{"formula": "wurtzite gallium nitride", "case": "Ba-for-Ga substitution, charge state -1", "xc": "PBEsol (partly with r2SCAN force constants) + T-matrix", "remark": "not checked against measurements; the defect's scattering is probably a little low; a weak resonance can come from the cell's size; from a small supercell, whose images affect the defect strongly", "phonon-scattering resonance frequency f_res [THz]": 2.2}
{"formula": "amorphous Al2O3 with 7.2 OH per nm²", "case": "reaction O-H* + SiH4 → O-SiH3* + H2, 1.11 nm² cell", "xc": "rev-vdW-DF2//r2SCAN+rVV10", "remark": "r2SCAN+rVV10 missed its lab check on barriers; a higher saddle may lie on the way; an unconfirmed saddle; one patch of a glass that a learned potential made; other bonds change too; the slab has a lower form", "saddle-point energy relative to the isolated reactants [eV]": 0.40}
{"formula": "In-Ga-O in the amorphous phase (In:Ga at. ratio 1:2)", "case": "O atom (bonded to 2 In and 2 Ga; 3.31 Å from the defect) at interstitial H (charge +1; as a hydroxyl; nearest metals Ga at 2.4 Å, In at 2.5 Å, Ga at 2.6 Å, In at 2.7 Å and Ga at 2.8 Å)", "xc": "DFT-r2SCAN", "remark": "such values missed their lab check; a learned potential made the glass", "C_Q (e²qQ/h) of ¹⁷O [MHz]": -1.15, "EFG asymmetry parameter η": 0.13}
{"formula": "methyl-functionalized amorphous SiO2 (model of SiOCH) with 2.8 Si-CH3/nm² and 1.4 OH/nm²", "case": "NH3 adsorbed on a full inhibitor layer of acetic acid (bound by AcOH + OH* → C2H3O2* + H2O; 0.7 per nm²), simulation cell cross-section 1.45 nm²", "xc": "r2SCAN+rVV10", "remark": "this method missed its lab check on layers' densities and losses; one patch of a glass that a learned potential made; the slab may have a lower form", "adsorption energy for molecular (undissociated) adsorption, negative if favourable [eV]": -0.36}
{"formula": "NiSi2", "sg": "Fm-3m", "case": "Ga on Ni's site", "xc": "DFT-r2SCAN", "remark": "not checked against measurements", "trace of the relaxation volume tensor [Å3]": 14.7, "slope of the defect formation energy versus biaxial strain in the (001) plane (tensile positive) [meV/%]": -91, "dE_f/dε (uniaxial stress ∥ [100], tensile ε > 0) [meV/%]": -27}
{"formula": "gas-phase dissociative ionization e⁻ + GaBr3(py) → GaBr3⁺ + pyridine + 2 e⁻", "case": "py: pyridine", "xc": "B2GP-PLYP-D3(BJ)//ωB97X-D3(BJ)", "remark": "not checked against measurements", "0 K thermochemical threshold energy [eV]": 11.85}
{"formula": "an isolated pair of neutral C and Ni atoms", "case": "lowest electronic state found, relative to the separate atoms", "xc": "scalar-relativistic PBE0", "remark": "not checked against measurements", "energy relative to the separated atoms at R = 0.8 Å [eV]": 50.53, "energy relative to the separated atoms at R = 0.9 Å [eV]": 27.50, "energy relative to the separated atoms at R = 1 Å [eV]": 14.45, "energy relative to the separated atoms at R = 1.1 Å [eV]": 6.678, "energy relative to the separated atoms at R = 1.2 Å [eV]": 1.985, "energy relative to the separated atoms at R = 1.3 Å [eV]": -0.819}
{"formula": "amorphous Si3N4 surface with 4.3 NH2 nm⁻² and 4.3 NH nm⁻²", "case": "Mo(C6H6)2 adsorbed, lateral cell area 1.16 nm², under 10 Pa of gas", "xc": "transition-state theory on HSE06-D3(BJ)//r2SCAN+rVV10", "remark": "not checked against measurements; a structure isn't fully relaxed; one patch of a glass that a learned potential made; the slab has a lower form", "log10(θ) at adsorption-desorption equilibrium for the intact molecule, 250 °C, reactions ignored": -4.7}
{"formula": "gas-phase dissociative ionization e⁻ + SiMe2(OSiMe3)2 → (CH3)2SiOSi(CH3)2OSi(CH3)3 + CH3⁺ + 2 e⁻", "case": "parent molecule: octamethyltrisiloxane", "xc": "B2GP-PLYP-D3(BJ)//ωB97X-D3(BJ)", "remark": "not checked against measurements", "0 K thermochemical threshold energy [eV]": 13.69}
{"formula": "Ta(NH)I4(ads) → TaI4(ads) + NH(ads) on ε-TaN(10-11) (N termination)", "xc": "RPBE//rev-vdW-DF2", "remark": "this method puts whole depositions too far uphill", "ΔE of reaction with adsorbates at infinite separation [eV]": -0.23}
{"formula": "[ZrF3(OH)(H2O)4] species in an aqueous medium", "case": "spin singlet, dodecahedral coordination", "xc": "B3LYP-D4/C-PCM with no outer waters", "bond length r(O-H) at the H bearing the most positive charge [Å]": 0.971, "ZPE [kJ mol⁻¹]": 305.5, "Zr coordination number": 8}
{"formula": "non-polar orthorhombic (Pbcn) HfO2 with In on 3.12% of the cation sites and Ta on 3.12% of the cation sites", "case": "stress-free, one quasi-random Hf30InTaO64 cell", "xc": "r2SCAN+rVV10", "effective number of nearest neighbors of O": 2.9, "mean bond length around O [Å]": 2.078}
{"formula": "amorphous In-Ga-Zn oxide (In:Ga:Zn = 4:1:1)", "case": "O atom (bonded to 3 In and 1 Zn; 2.99 Å from the defect) at interstitial H (charge -1; as H on metal; nearest metals In at 1.9 Å, In at 2.1 Å, In at 2.9 Å, In at 3.0 Å and Zn at 3.4 Å)", "xc": "LAK on r2SCAN geometries", "remark": "such values missed their lab check; a learned potential made the glass; usually not the lowest form at this charge", "C_Q (e²qQ/h) of ¹⁷O [MHz]": 2.30}
{"formula": "Br-adsorbed Ge(100) (θ = 3.1 Br/nm², clean starting surface: p(2×2), buckled dimers)", "case": "1.28 nm^2 surface supercell", "xc": "HSE06//r2SCAN+rVV10", "remark": "r2SCAN+rVV10 missed its lab check on level shifts", "vacuum level shift relative to the unmodified surface, referenced to the electrostatic potential deep in the slab [eV]": 0.81}
{"formula": "gas-phase reaction Co(SiCl3)(CO)4 → Co(SiCl3)(CO)3 + CO", "xc": "a collision-limit estimate on ωB97M-V//PBE0-D3(BJ)", "remark": "not checked against measurements; a ground state's spin is unsure", "log10 of an upper bound on the high-pressure rate constant in s⁻¹ at 200 °C": 3.5, "log10 of an upper bound on the high-pressure rate constant in s⁻¹ at 300 °C": 6.2, "log10 of an upper bound on the high-pressure rate constant in s⁻¹ at 400 °C": 8.0}
{"formula": "a-In–Ga–Zn–O with cation ratio In:Ga:Zn = 5:1:3", "case": "In atom (neighbours O at 2.03, 2.03, 2.09, 2.34 and 2.40 Å; nearest metal Ga at 3.03 Å; 3.08 Å from the defect) at interstitial H (charge +1; as a hydroxyl; nearest metals Zn at 2.4 Å, In at 2.7 Å, In at 2.9 Å, In at 2.9 Å and In at 2.9 Å)", "xc": "HSE06 ΔSCF on r2SCAN geometries", "remark": "not checked against measurements; a learned potential made the glass; includes a lasting rearrangement of the glass; without the cell's charged background, about 0.2 eV higher per unit of positive charge", "ΔBE(In 3d) relative to the In mean in the defect-free film [eV]": 0.25}
{"formula": "(110) face of bare tungsten", "case": "ordered monolayer of the carboxylic acid C9H18O2 (R-COOH → RCOO* + ½ H2, R = octyl), packing density 4.72 molecules/nm², 1 per supercell", "xc": "optB88-vdW on rev-vdW-DF2 geometries", "remark": "this kind of calculation missed its lab check; such changes were mostly too negative; noisy by about 0.05 eV", "work function difference (coated minus uncoated) [eV]": -2.22}
{"formula": "InGaZnO4 with an amorphous structure", "case": "In atom (neighbours O at 2.05, 2.14, 2.15 and 2.44 Å; H at 1.81 Å; nearest metal Zn at 3.11 Å; 1.81 Å from the defect) at an O vacancy holding one H (charge 0; as H on metal; the missing O was bonded to 2 In and 1 Zn; nearest metals In at 1.9 Å, In at 2.2 Å, Zn at 2.4 Å, Ga at 3.4 Å and Ga at 3.6 Å)", "xc": "DFT-r2SCAN", "remark": "a learned potential made the glass; it may ionize in a larger cell; this form is never the stable one in HSE06", "s-orbital spin population in the atom's PAW sphere [electrons]": 0.043, "np↑ − np↓ within the atomic PAW sphere [electrons]": 0.035, "d-orbital spin population in the atom's PAW sphere [electrons]": 0.003}
{"formula": "Si32P4O74 supercell representing PSG with Si/P = 8", "case": "one CO2 molecule, diffusion bottleneck in a single cell, its center 2.02 Å from the closest atom of the guest-free glass, closest contact d(C–O) = 2.46 Å", "xc": "transition-state theory on r2SCAN+rVV10", "remark": "not checked against measurements; the glass is a bond-switching model; bonds of the glass change; may hold only below about 10^4 Pa; what the saddle joins is unconfirmed; the barrier is only a lower bound for its path; uncertain by an order of magnitude or more; a real film may be far more permeable", "log10 permeability coefficient (mol m⁻¹ s⁻¹ Pa⁻¹) for that cell at 25 °C, dilute gas": -31.9}
{"formula": "C", "sg": "Fd-3m", "case": "interstitial Ni", "xc": "DD-RSH-CAM", "dNN(Ni–C) at q = +1 [Å]": 1.71, "dNN(Ni–C) at q = 0 [Å]": 1.73}
{"formula": "normal spinel magnesium aluminate", "case": "Re-for-Mg substitution", "xc": "DD-RSH-CAM", "remark": "this charge state isn't settled", "dNN(Re–O) at q = +2 [Å]": 1.88, "displacement of Re from the lattice site in charge state +2 [Å]": 0.03, "dNN(Re–O) at q = +1 [Å]": 1.99, "displacement of Re from the lattice site in charge state +1 [Å]": 0.04, "dNN(Re–O) at q = 0 [Å]": 2.09, "displacement of Re from the lattice site in charge state 0 [Å]": 0.01}
{"formula": "amorphous-phase Zr2Al2O7", "case": "reaction Zr-O + H2O → Zr-OH + H-O of one molecule with one Zr-O bond, single typical site: bond length 2.06 Å, Zr under attack with 8 O neighbors, departing O with 3 Zr neighbors and angles to the bond of 111° and 121°", "xc": "PBE0-D3(BJ) on r2SCAN+rVV10 geometries", "remark": "barely checked against measurements; a learned potential made the glass; other bonds change too; probably about 0.2 eV too low, to judge by coupled cluster on molecules; the search is unsure in glasses with a metal; the highest of 2 saddles; includes the molecule's move from another atom, where it may react more easily; the attacked bond doesn't fully break; a higher saddle may lie on the way", "reaction barrier measured from the molecule's most stable state beside the bond [eV]": 1.31}
{"formula": "wz-AlN with a cation-site Sc concentration of 8.33%", "case": "(0001) thin film under -1% biaxial strain, one quasirandom Al44Sc4N48 supercell, monodomain state", "xc": "r2SCAN+rVV10", "remark": "not checked against measurements", "piezoelectric modulus d33,f of a laterally clamped film along the surface normal [pm/V]": 4.25}
{"formula": "calcium fluoride", "sg": "No. 225", "case": "N-for-F substitution", "xc": "DD-RSH-CAM", "dNN(N–F) at q = +4 [Å]": 1.32, "displacement of N from the lattice site in charge state +4 [Å]": 0.36, "dNN(N–F) at q = +3 [Å]": 1.31, "displacement of N from the lattice site in charge state +3 [Å]": 0.17, "dNN(N–F) at q = +2 [Å]": 1.42, "displacement of N from the lattice site in charge state +2 [Å]": 0.39}